With r²SCAN, for the best-conducting or the mean polarisation, we obtain for beta-Mo2N (remark: above a zero of ε1 at 1.40 eV that is too damped to count) a lowest plasmon energy ħω_p (highest-conductivity or averaged polarization) of 13.52 eV. Calculations on Fe3Mn2Si (space group I4_1/amd) with r²SCAN, for the best-conducting or the mean polarisation (remark: above a zero of ε1 at 0.24 eV that is too damped to count) yield a lowest plasmon energy ħω_p (highest-conductivity or averaged polarization) of 18.75 eV. Calculations on Ge3W5 (space group I4/mcm) with r²SCAN, for the best-conducting or the mean polarisation (remark: above a zero of ε1 at 0.84 eV that is too damped to count) yield a lowest plasmon energy ħω_p (highest-conductivity or averaged polarization) of 23.44 eV. Calculations on Ba3O9Ru2 (space group R-3m) (wavelength: 633, thickness: 10) with r²SCAN, for the best-conducting or the mean polarisation (remark: above a zero of ε1 at 0.64 eV that is too damped to count) yield a lowest plasmon energy ħω_p (highest-conductivity or averaged polarization) of 7.12 eV. With r²SCAN, for the best-conducting or the mean polarisation, we obtain for Heusler Ni2HfAl (space group Fm-3m) (remark: above a zero of ε1 at 1.76 eV that is too damped to count) a lowest plasmon energy ħω_p (highest-conductivity or averaged polarization) of 16.45 eV. With r²SCAN, for the best-conducting or the mean polarisation, we obtain for Zr4AlGe (space group I422) (remark: above a zero of ε1 at 1.47 eV that is too damped to count) a lowest plasmon energy ħω_p (highest-conductivity or averaged polarization) of 16.69 eV. Calculations on Rh7Pt2 (space group P-31m) with r²SCAN, for the best-conducting or the mean polarisation yield a lowest plasmon energy ħω_p (highest-conductivity or averaged polarization) of 8.58 eV. With r²SCAN, for the best-conducting or the mean polarisation, we obtain for monoclinic FeGeU a lowest plasmon energy ħω_p (highest-conductivity or averaged polarization) of 16.22 eV. Calculations on La2Te (space group R-3m) (wavelength: 633, thickness: 10) with PBEsol, for the best-conducting or the mean polarisation (remark: above a zero of ε1 at 2.24 eV that is too damped to count) yield a lowest plasmon energy ħω_p (highest-conductivity or averaged polarization) of 5.95 eV. Calculations on C3Ti5V (space group C2/m) with r²SCAN, for the best-conducting or the mean polarisation (remark: above a zero of ε1 at 1.07 eV that is too damped to count) yield a lowest plasmon energy ħω_p (highest-conductivity or averaged polarization) of 16.74 eV. With r²SCAN+rVV10, for the best-conducting or the mean polarisation, we obtain for SrBiSb (space group P21/m) (remark: above a zero of ε1 at 0.20 eV that is too damped to count) a lowest plasmon energy ħω_p (highest-conductivity or averaged polarization) of 12.87 eV. Calculations on Co2Y2Zn (space group Immm) with r²SCAN, for the best-conducting or the mean polarisation yield a lowest plasmon energy ħω_p (highest-conductivity or averaged polarization) of 13.09 eV.